First-principles data

Calculations on beta-Al2O5Ti (Cmcm, orthorhombic) (temperature: 300) with Boltzmann equation in the hybrid HSE06 yield a lattice thermal conductivity along the least conductive direction at 300 K (BTE, HSE06) of 10.35 W/m-K, a mean frequency-normalised phonon linewidth at 300 K from HSE06 Boltzmann transport of 2.78 % and an off-diagonal share of the lattice thermal conductivity at 300 K in an HSE06 BTE calculation of 7.71 %.